Calculated properties

At the mBJ level, ScMgGa (F-43m) shows a calculated mBJ band gap of 0.25 eV.
According to mBJ, HBO2 (metaboric acid) (P212121) has a calculated mBJ band gap of 9.50 eV.
At the mBJ level, RbTaNiAs2 (I-4m2) shows a calculated mBJ band gap of 0.00 eV.